First-principles data

[binary-encounter-Bethe (BEB) theory on Hartree-Fock orbitals with an ωB97M-V threshold] gaseous SeCl(NMe2), name: chloro(dimethylamido)selenium (remark: not checked against measurements): total electron impact ionisation cross-section at 10 eV = 0.285 Å², total electron impact ionisation cross-section at 12 eV = 0.880 Å², total electron impact ionisation cross-section at 15 eV = 2.37 Å², total electron impact ionisation cross-section at 20 eV = 5.57 Å², total electron impact ionisation cross-section at 30 eV = 10.1 Å², total electron impact ionisation cross-section at 50 eV = 13.8 Å²
[binary-encounter-Bethe (BEB) theory on Hartree-Fock orbitals with an ωB97M-V threshold] gaseous TaOCl2, name: dichlorooxotantalum (remark: not checked against measurements; Hartree-Fock's electronic state may differ from DFT's): total electron impact ionisation cross-section at 10 eV = 0.0665 Å², total electron impact ionisation cross-section at 12 eV = 0.231 Å², total electron impact ionisation cross-section at 15 eV = 0.997 Å², total electron impact ionisation cross-section at 20 eV = 3.67 Å², total electron impact ionisation cross-section at 30 eV = 7.21 Å², total electron impact ionisation cross-section at 50 eV = 10.2 Å²
[binary-encounter-Bethe (BEB) theory on Hartree-Fock orbitals with an ωB97M-V threshold] gaseous dmbd, name: 2,3-dimethyl-1,3-butadiene (remark: not checked against measurements): total electron impact ionisation cross-section at 10 eV = 0.279 Å², total electron impact ionisation cross-section at 12 eV = 0.808 Å², total electron impact ionisation cross-section at 15 eV = 1.92 Å², total electron impact ionisation cross-section at 20 eV = 5.00 Å², total electron impact ionisation cross-section at 30 eV = 9.73 Å², total electron impact ionisation cross-section at 50 eV = 13.7 Å²
[binary-encounter-Bethe (BEB) theory on Hartree-Fock orbitals with an ωB97M-V threshold] gaseous TaOBr, name: bromooxotantalum (remark: not checked against measurements; Hartree-Fock's electronic state may differ from DFT's; a ground state's spin is unsure): total electron impact ionisation cross-section at 10 eV = 0.280 Å², total electron impact ionisation cross-section at 12 eV = 0.714 Å², total electron impact ionisation cross-section at 15 eV = 2.13 Å², total electron impact ionisation cross-section at 20 eV = 4.59 Å², total electron impact ionisation cross-section at 30 eV = 7.44 Å², total electron impact ionisation cross-section at 50 eV = 9.45 Å²
[binary-encounter-Bethe (BEB) theory on Hartree-Fock orbitals with an ωB97M-V threshold] gaseous SiOI, name: iodooxosilicon (remark: not checked against measurements): total electron impact ionisation cross-section at 10 eV = 0.0507 Å², total electron impact ionisation cross-section at 12 eV = 0.450 Å², total electron impact ionisation cross-section at 15 eV = 1.78 Å², total electron impact ionisation cross-section at 20 eV = 4.01 Å², total electron impact ionisation cross-section at 30 eV = 6.75 Å², total electron impact ionisation cross-section at 50 eV = 8.68 Å²
[binary-encounter-Bethe (BEB) theory on Hartree-Fock orbitals with an ωB97M-V threshold] gaseous BeO, name: beryllium monoxide (remark: not checked against measurements): total electron impact ionisation cross-section at 10 eV = 0.00681 Å², total electron impact ionisation cross-section at 12 eV = 0.423 Å², total electron impact ionisation cross-section at 15 eV = 1.14 Å², total electron impact ionisation cross-section at 20 eV = 2.13 Å², total electron impact ionisation cross-section at 30 eV = 3.28 Å², total electron impact ionisation cross-section at 50 eV = 4.16 Å²
[binary-encounter-Bethe (BEB) theory on Hartree-Fock orbitals with an ωB97M-V threshold] gaseous Hdmae, name: 2-dimethylaminoethanol (remark: not checked against measurements): total electron impact ionisation cross-section at 10 eV = 0.173 Å², total electron impact ionisation cross-section at 12 eV = 0.485 Å², total electron impact ionisation cross-section at 15 eV = 1.35 Å², total electron impact ionisation cross-section at 20 eV = 4.04 Å², total electron impact ionisation cross-section at 30 eV = 8.67 Å², total electron impact ionisation cross-section at 50 eV = 12.9 Å²
[binary-encounter-Bethe (BEB) theory on Hartree-Fock orbitals with an ωB97M-V threshold] gaseous AsH2(vinyl), name: vinylarsine (remark: not checked against measurements): total electron impact ionisation cross-section at 10 eV = 0.0607 Å², total electron impact ionisation cross-section at 12 eV = 0.696 Å², total electron impact ionisation cross-section at 15 eV = 1.98 Å², total electron impact ionisation cross-section at 20 eV = 4.18 Å², total electron impact ionisation cross-section at 30 eV = 7.17 Å², total electron impact ionisation cross-section at 50 eV = 9.30 Å²
[binary-encounter-Bethe (BEB) theory on Hartree-Fock orbitals with an ωB97M-V threshold] gaseous SnCl2(thf), name: dichloro(tetrahydrofuran)tin (remark: not checked against measurements): total electron impact ionisation cross-section at 10 eV = 0.214 Å², total electron impact ionisation cross-section at 12 eV = 0.811 Å², total electron impact ionisation cross-section at 15 eV = 3.15 Å², total electron impact ionisation cross-section at 20 eV = 7.78 Å², total electron impact ionisation cross-section at 30 eV = 14.4 Å², total electron impact ionisation cross-section at 50 eV = 19.9 Å²
[binary-encounter-Bethe (BEB) theory on Hartree-Fock orbitals with an ωB97M-V threshold] gaseous MgH(NH2), name: amidohydridomagnesium (remark: not checked against measurements): total electron impact ionisation cross-section at 10 eV = 0.181 Å², total electron impact ionisation cross-section at 12 eV = 0.756 Å², total electron impact ionisation cross-section at 15 eV = 1.79 Å², total electron impact ionisation cross-section at 20 eV = 3.34 Å², total electron impact ionisation cross-section at 30 eV = 5.10 Å², total electron impact ionisation cross-section at 50 eV = 6.20 Å²
[binary-encounter-Bethe (BEB) theory on Hartree-Fock orbitals with an ωB97M-V threshold] gaseous SiClBr, name: bromochlorosilylene (remark: not checked against measurements): total electron impact ionisation cross-section at 10 eV = 0.0295 Å², total electron impact ionisation cross-section at 12 eV = 0.486 Å², total electron impact ionisation cross-section at 15 eV = 1.97 Å², total electron impact ionisation cross-section at 20 eV = 4.66 Å², total electron impact ionisation cross-section at 30 eV = 7.89 Å², total electron impact ionisation cross-section at 50 eV = 10.1 Å²
[binary-encounter-Bethe (BEB) theory on Hartree-Fock orbitals with an ωB97M-V threshold] gaseous GeCl3(OPh), name: trichloro(phenoxy)germane (remark: not checked against measurements): total electron impact ionisation cross-section at 10 eV = 0.246 Å², total electron impact ionisation cross-section at 12 eV = 0.920 Å², total electron impact ionisation cross-section at 15 eV = 2.79 Å², total electron impact ionisation cross-section at 20 eV = 7.91 Å², total electron impact ionisation cross-section at 30 eV = 15.7 Å², total electron impact ionisation cross-section at 50 eV = 22.6 Å²
[binary-encounter-Bethe (BEB) theory on Hartree-Fock orbitals with an ωB97M-V threshold] gaseous GaCl(OH2), name: aquachlorogallium (remark: not checked against measurements): total electron impact ionisation cross-section at 10 eV = 0.118 Å², total electron impact ionisation cross-section at 12 eV = 0.570 Å², total electron impact ionisation cross-section at 15 eV = 1.80 Å², total electron impact ionisation cross-section at 20 eV = 3.77 Å², total electron impact ionisation cross-section at 30 eV = 6.33 Å², total electron impact ionisation cross-section at 50 eV = 8.36 Å²
[binary-encounter-Bethe (BEB) theory on Hartree-Fock orbitals with an ωB97M-V threshold] gaseous As2, name: diarsenic (remark: not checked against measurements): total electron impact ionisation cross-section at 10 eV = 0.243 Å², total electron impact ionisation cross-section at 12 eV = 1.59 Å², total electron impact ionisation cross-section at 15 eV = 3.37 Å², total electron impact ionisation cross-section at 20 eV = 5.50 Å², total electron impact ionisation cross-section at 30 eV = 7.72 Å², total electron impact ionisation cross-section at 50 eV = 8.66 Å²
[binary-encounter-Bethe (BEB) theory on Hartree-Fock orbitals with an ωB97M-V threshold] gaseous Mg(vinyl)Cl, name: chloro(vinyl)magnesium (remark: not checked against measurements): total electron impact ionisation cross-section at 10 eV = 0.00418 Å², total electron impact ionisation cross-section at 12 eV = 0.503 Å², total electron impact ionisation cross-section at 15 eV = 2.12 Å², total electron impact ionisation cross-section at 20 eV = 4.76 Å², total electron impact ionisation cross-section at 30 eV = 8.11 Å², total electron impact ionisation cross-section at 50 eV = 10.5 Å²
[binary-encounter-Bethe (BEB) theory on Hartree-Fock orbitals with an ωB97M-V threshold] gaseous Mn(OH)(CO)3, name: tricarbonyl(hydroxo)manganese (remark: not checked against measurements; its ionization threshold is unsure; Hartree-Fock's electronic state may differ from DFT's): total electron impact ionisation cross-section at 10 eV = 0.101 Å², total electron impact ionisation cross-section at 12 eV = 0.294 Å², total electron impact ionisation cross-section at 15 eV = 0.861 Å², total electron impact ionisation cross-section at 20 eV = 2.38 Å², total electron impact ionisation cross-section at 30 eV = 6.12 Å², total electron impact ionisation cross-section at 50 eV = 10.1 Å²
[binary-encounter-Bethe (BEB) theory on Hartree-Fock orbitals with an ωB97M-V threshold] gaseous P(SiH3), name: (silyl)phosphorus (remark: not checked against measurements): total electron impact ionisation cross-section at 10 eV = 0.166 Å², total electron impact ionisation cross-section at 12 eV = 0.906 Å², total electron impact ionisation cross-section at 15 eV = 2.25 Å², total electron impact ionisation cross-section at 20 eV = 4.42 Å², total electron impact ionisation cross-section at 30 eV = 7.08 Å², total electron impact ionisation cross-section at 50 eV = 8.53 Å²
[binary-encounter-Bethe (BEB) theory on Hartree-Fock orbitals with an ωB97M-V threshold] gaseous SiH(NCO), name: hydrido(isocyanato)silicon (remark: not checked against measurements): total electron impact ionisation cross-section at 10 eV = 0.188 Å², total electron impact ionisation cross-section at 12 eV = 0.632 Å², total electron impact ionisation cross-section at 15 eV = 1.41 Å², total electron impact ionisation cross-section at 20 eV = 2.93 Å², total electron impact ionisation cross-section at 30 eV = 5.31 Å², total electron impact ionisation cross-section at 50 eV = 7.23 Å²
[binary-encounter-Bethe (BEB) theory on Hartree-Fock orbitals with an ωB97M-V threshold] gaseous GeCl2I2, name: dichlorodiiodogermane (remark: not checked against measurements): total electron impact ionisation cross-section at 10 eV = 0.0206 Å², total electron impact ionisation cross-section at 12 eV = 0.891 Å², total electron impact ionisation cross-section at 15 eV = 3.66 Å², total electron impact ionisation cross-section at 20 eV = 8.53 Å², total electron impact ionisation cross-section at 30 eV = 14.3 Å², total electron impact ionisation cross-section at 50 eV = 18.1 Å²
[binary-encounter-Bethe (BEB) theory on Hartree-Fock orbitals with an ωB97M-V threshold] gaseous Sb(SH)3, name: tris(sulfanyl)antimony (remark: not checked against measurements): total electron impact ionisation cross-section at 10 eV = 0.208 Å², total electron impact ionisation cross-section at 12 eV = 1.36 Å², total electron impact ionisation cross-section at 15 eV = 3.89 Å², total electron impact ionisation cross-section at 20 eV = 8.01 Å², total electron impact ionisation cross-section at 30 eV = 12.9 Å², total electron impact ionisation cross-section at 50 eV = 16.0 Å²
[binary-encounter-Bethe (BEB) theory on Hartree-Fock orbitals with an ωB97M-V threshold] gaseous Te(CF3), name: (trifluoromethyl)tellurium (remark: not checked against measurements): total electron impact ionisation cross-section at 10 eV = 0.123 Å², total electron impact ionisation cross-section at 12 eV = 0.670 Å², total electron impact ionisation cross-section at 15 eV = 1.63 Å², total electron impact ionisation cross-section at 20 eV = 2.96 Å², total electron impact ionisation cross-section at 30 eV = 5.38 Å², total electron impact ionisation cross-section at 50 eV = 7.62 Å²
[binary-encounter-Bethe (BEB) theory on Hartree-Fock orbitals with an ωB97M-V threshold] gaseous Ta(SiMe3)F4, name: tetrafluoro(trimethylsilyl)tantalum (remark: not checked against measurements; Hartree-Fock's electronic state may differ from DFT's): total electron impact ionisation cross-section at 10 eV = 0.0642 Å², total electron impact ionisation cross-section at 12 eV = 0.380 Å², total electron impact ionisation cross-section at 15 eV = 1.28 Å², total electron impact ionisation cross-section at 20 eV = 4.40 Å², total electron impact ionisation cross-section at 30 eV = 10.4 Å², total electron impact ionisation cross-section at 50 eV = 16.0 Å²
[binary-encounter-Bethe (BEB) theory on Hartree-Fock orbitals with an ωB97M-V threshold] gaseous SiI(OMe)3, name: iodotrimethoxysilane (remark: not checked against measurements): total electron impact ionisation cross-section at 10 eV = 0.223 Å², total electron impact ionisation cross-section at 12 eV = 1.17 Å², total electron impact ionisation cross-section at 15 eV = 3.15 Å², total electron impact ionisation cross-section at 20 eV = 7.03 Å², total electron impact ionisation cross-section at 30 eV = 13.2 Å², total electron impact ionisation cross-section at 50 eV = 18.4 Å²
[binary-encounter-Bethe (BEB) theory on Hartree-Fock orbitals with an ωB97M-V threshold] gaseous GaMe2(iBu), name: isobutyldimethylgallium (remark: not checked against measurements): total electron impact ionisation cross-section at 10 eV = 0.154 Å², total electron impact ionisation cross-section at 12 eV = 0.675 Å², total electron impact ionisation cross-section at 15 eV = 2.24 Å², total electron impact ionisation cross-section at 20 eV = 6.78 Å², total electron impact ionisation cross-section at 30 eV = 13.2 Å², total electron impact ionisation cross-section at 50 eV = 18.6 Å²
[binary-encounter-Bethe (BEB) theory on Hartree-Fock orbitals with an ωB97M-V threshold] gaseous IrOI2, name: diiodooxoiridium (remark: not checked against measurements; Hartree-Fock's electronic state may differ from DFT's): total electron impact ionisation cross-section at 10 eV = 0.0855 Å², total electron impact ionisation cross-section at 12 eV = 0.917 Å², total electron impact ionisation cross-section at 15 eV = 3.21 Å², total electron impact ionisation cross-section at 20 eV = 6.86 Å², total electron impact ionisation cross-section at 30 eV = 11.5 Å², total electron impact ionisation cross-section at 50 eV = 14.7 Å²
[binary-encounter-Bethe (BEB) theory on Hartree-Fock orbitals with an ωB97M-V threshold] gaseous SbEtCl2, name: dichloro(ethyl)antimony (remark: not checked against measurements): total electron impact ionisation cross-section at 10 eV = 0.107 Å², total electron impact ionisation cross-section at 12 eV = 0.506 Å², total electron impact ionisation cross-section at 15 eV = 2.25 Å², total electron impact ionisation cross-section at 20 eV = 6.05 Å², total electron impact ionisation cross-section at 30 eV = 11.2 Å², total electron impact ionisation cross-section at 50 eV = 15.1 Å²
[binary-encounter-Bethe (BEB) theory on Hartree-Fock orbitals with an ωB97M-V threshold] gaseous Ni(MeCp)H, name: hydrido(methylcyclopentadienyl)nickel (remark: not checked against measurements; its ionization threshold is unsure; Hartree-Fock's electronic state may differ from DFT's): total electron impact ionisation cross-section at 10 eV = 0.435 Å², total electron impact ionisation cross-section at 12 eV = 1.32 Å², total electron impact ionisation cross-section at 15 eV = 2.75 Å², total electron impact ionisation cross-section at 20 eV = 5.92 Å², total electron impact ionisation cross-section at 30 eV = 10.7 Å², total electron impact ionisation cross-section at 50 eV = 14.9 Å²
[binary-encounter-Bethe (BEB) theory on Hartree-Fock orbitals with an ωB97M-V threshold] gaseous Ge(OH)(OiPr), name: hydroxo(isopropoxo)germanium (remark: not checked against measurements): total electron impact ionisation cross-section at 10 eV = 0.0365 Å², total electron impact ionisation cross-section at 12 eV = 0.353 Å², total electron impact ionisation cross-section at 15 eV = 1.36 Å², total electron impact ionisation cross-section at 20 eV = 4.22 Å², total electron impact ionisation cross-section at 30 eV = 8.76 Å², total electron impact ionisation cross-section at 50 eV = 12.8 Å²
[binary-encounter-Bethe (BEB) theory on Hartree-Fock orbitals with an ωB97M-V threshold] gaseous SiH3(hmds), name: (bis(trimethylsilyl)amino)silane (remark: not checked against measurements): total electron impact ionisation cross-section at 10 eV = 0.185 Å², total electron impact ionisation cross-section at 12 eV = 0.618 Å², total electron impact ionisation cross-section at 15 eV = 2.88 Å², total electron impact ionisation cross-section at 20 eV = 9.77 Å², total electron impact ionisation cross-section at 30 eV = 19.7 Å², total electron impact ionisation cross-section at 50 eV = 27.5 Å²
[binary-encounter-Bethe (BEB) theory on Hartree-Fock orbitals with an ωB97M-V threshold] gaseous Bi(SH)3, name: tris(sulfanyl)bismuth (remark: not checked against measurements): total electron impact ionisation cross-section at 10 eV = 0.194 Å², total electron impact ionisation cross-section at 12 eV = 1.45 Å², total electron impact ionisation cross-section at 15 eV = 4.18 Å², total electron impact ionisation cross-section at 20 eV = 8.41 Å², total electron impact ionisation cross-section at 30 eV = 13.3 Å², total electron impact ionisation cross-section at 50 eV = 16.4 Å²
[binary-encounter-Bethe (BEB) theory on Hartree-Fock orbitals with an ωB97M-V threshold] gaseous YOBr, name: bromooxoyttrium (remark: not checked against measurements; Hartree-Fock's electronic state may differ from DFT's): total electron impact ionisation cross-section at 10 eV = 0.109 Å², total electron impact ionisation cross-section at 12 eV = 0.950 Å², total electron impact ionisation cross-section at 15 eV = 2.88 Å², total electron impact ionisation cross-section at 20 eV = 5.35 Å², total electron impact ionisation cross-section at 30 eV = 8.10 Å², total electron impact ionisation cross-section at 50 eV = 10.2 Å²
[binary-encounter-Bethe (BEB) theory on Hartree-Fock orbitals with an ωB97M-V threshold] gaseous SiCl2(OtBu), name: (tert-butoxo)dichlorosilicon (remark: not checked against measurements): total electron impact ionisation cross-section at 10 eV = 0.226 Å², total electron impact ionisation cross-section at 12 eV = 0.463 Å², total electron impact ionisation cross-section at 15 eV = 1.83 Å², total electron impact ionisation cross-section at 20 eV = 6.19 Å², total electron impact ionisation cross-section at 30 eV = 12.8 Å², total electron impact ionisation cross-section at 50 eV = 18.6 Å²